Simulation summary

1. InAl₂N₃ [P3m1], +2% uniaxial strain along [0001]: DD-PBE0 calculated min. direct gap 2.200 eV
2. LiScAlBiO6 [R3], +3% uniaxial strain along [1-100]: r2SCAN strain-induced change in total energy 5.558 meV/atom, tension-positive uniaxial stress 5.320 GPa
3. anosovite-type tantalum(V) nitride, +2.25% biaxial strain in the (010) plane, other dimensions held: HISS+SOC calculated min. direct gap 2.997 eV
4. CsNa₂P [Pmmn]: HSE06 calculated min. direct gap 1.008 eV, reciprocal of the direction-averaged inverse hole effective mass 1.154 m_0
5. ordered Ta₀.₅Nb₀.₅VO₅ [Amm2]: LDA+U reciprocal of the direction-averaged inverse hole effective mass 1.666 m_0
6. La₂Cu₂GeAl [P6̄m2]: PET-OMat-S (machine-learned potential) bulk modulus 66 GPa
7. ordered Ge₀.₄Sn₀.₆S₁.₄Se₀.₆ [P3m1]: rVV10 density 4.580 g/cm³, mean nearest-neighbor separation 2.605 Å, a-axis lattice constant 3.711 Å, c lattice constant 29.27 Å, average of the 6 shortest interatomic distances from the Ge site 2.584 Å
8. CsMg₃ZnPAs₂ [Pmm2]: LDA effective mass of electrons 0.29 m_0